Calculated properties

According to HSE06, InLa (Cmcm) has a calculated VBM–CBM gap of 0.00 eV.